| crystal | symmetry | method | mean interatomic distance between strontium and its 4 nearest neighbouring atoms [Å] | mean interatomic distance between magnesium and its 4 nearest neighbouring atoms [Å] |
|---|---|---|---|---|
| Ba4SrMg3Si4 | Pm | r²SCAN | 3.135 | 2.959 |